Simulation summary

According to HISS, hexagonal Sr₂NiCuP₂ (P6̄m2) has a lowest optical phonon frequency at Γ (imaginary shown as negative) of 95.73 cm⁻¹.

According to PET-MAD-S 1.6 (machine-learned potential), rhombohedral LiAg₂SbCl₆ (R3) has a lowest optical phonon frequency at Γ (imaginary shown as negative) of 26.17 cm⁻¹.

According to N12, orthorhombic In₃AlAs₂Sb₂ (Pmm2) has a lowest optical phonon frequency at Γ (imaginary shown as negative) of 36.27 cm⁻¹.

According to MACE-MPA-0 (machine-learned potential), RuNi2Cu3 (Pm) has a lowest optical phonon frequency at Γ (imaginary shown as negative) of 97.89 cm⁻¹.

At the PET-MAD-S 1.6 (machine-learned potential) level, tetragonal CuGaSeS (P4̄) shows a lowest optical phonon frequency at Γ (imaginary shown as negative) of 53.67 cm⁻¹.

At the PET-OMat-S (machine-learned potential) level, rhombohedral Hf₃Cu₂AgS₈ (R3̄m) shows a lowest optical phonon frequency at Γ (imaginary shown as negative) of 42.73 cm⁻¹.

At the EAM (force field) level, tetragonal Ti₄CoCu₃ (I4mm) shows a lowest optical phonon frequency at Γ (imaginary shown as negative) of 76.66 cm⁻¹.

According to PET-OMat-S (machine-learned potential), orthorhombic Co₂PtCu (Pmmm) has a lowest optical phonon frequency at Γ (imaginary shown as negative) of 105.6 cm⁻¹.

At the MACE-MPA-0 (machine-learned potential) level, Sr2ZnBN3 (P4/mmm) shows a lowest optical phonon frequency at Γ (imaginary shown as negative) of -295.2 cm⁻¹.

According to MACE-MPA-0 (machine-learned potential), trigonal Na₂LiCoH₆ (P3̄m1) has a lowest optical phonon frequency at Γ (imaginary shown as negative) of 136.4 cm⁻¹.

At the MACE-MPA-0 (machine-learned potential) level, rhombohedral MnCoF₆ (R3̄) (remark: not the ground state) shows a lowest optical phonon frequency at Γ (imaginary shown as negative) of 92.63 cm⁻¹.

At the PBEsol level, tetragonal Ca₂PdH₄ (I4/mmm) shows a lowest optical phonon frequency at Γ (imaginary shown as negative) of 126.7 cm⁻¹.

According to MACE-MPA-0 (machine-learned potential), tetragonal LuNiP₂ (P4/nmm) has a lowest optical phonon frequency at Γ (imaginary shown as negative) of -283.8 cm⁻¹.

According to SevenNet-0 (machine-learned potential), tetragonal HoAs₂O₄Cl (P4/mmm) has a lowest optical phonon frequency at Γ (imaginary shown as negative) of -248.5 cm⁻¹.

At the Stillinger-Weber (force field) level, Zn3HgS3Se (Amm2) shows a lowest optical phonon frequency at Γ (imaginary shown as negative) of 66.19 cm⁻¹.

At the EAM (force field) level, tetragonal Ti₄W₅ (I4/mmm) shows a lowest optical phonon frequency at Γ (imaginary shown as negative) of 77.77 cm⁻¹.

According to MACE-MPA-0 (machine-learned potential), monoclinic ZrCrNb₂C₄ (C2/m) has a lowest optical phonon frequency at Γ (imaginary shown as negative) of -74.39 cm⁻¹.

At the PET-OMat-S (machine-learned potential) level, orthorhombic TiTa₂NiAl₈ (Pmm2) shows a lowest optical phonon frequency at Γ (imaginary shown as negative) of 73.48 cm⁻¹.

According to EAM (force field), tetragonal Ta₃Cu₂ (I4/mmm) has a lowest optical phonon frequency at Γ (imaginary shown as negative) of 86.56 cm⁻¹.

According to GFN1-xTB (tight binding), trigonal In₄GaYN₆ (P3) has a lowest optical phonon frequency at Γ (imaginary shown as negative) of 60.52 cm⁻¹.

According to EAM (force field), tetragonal Ti₄MoPt₃ (P4/mmm) (remark: doubtful: it relaxed to a cell whose proportions differ from the given one's by over 8%) has a lowest optical phonon frequency at Γ (imaginary shown as negative) of 64.00 cm⁻¹.

According to PET-OMat-S (machine-learned potential), Al4B3Sb7 (Imm2) has a lowest optical phonon frequency at Γ (imaginary shown as negative) of 42.83 cm⁻¹.

At the SevenNet-l3i5 (machine-learned potential) level, tetragonal VCrIr₆ (P4/mmm) shows a lowest optical phonon frequency at Γ (imaginary shown as negative) of 63.55 cm⁻¹.

At the PBEsol level, tetragonal CdZn₃O₄ (P4̄m2) shows a lowest optical phonon frequency at Γ (imaginary shown as negative) of 62.99 cm⁻¹.